First-principles data

Calculations on a surface Mo atom (bonded to 10 Mo, and to C and O of the adsorbate; 0.1 Å above the adsorbate-free surface's top heavy atom) beside intact adsorbed EtCOOH on clean (110) surface of molybdenum (adsorbed at an areal density of 0.89/nm²) with PBEsol ΔSCF on r2SCAN+rVV10 geometries (remark: its lab check passed, but had no case like this) yield a Mo 3d5/2 BE (vs. E$_{F}$, one-point calibration to experiment) of 227.77 eV and a Mo 3d5/2 CLS relative to the substrate component of -0.13 eV.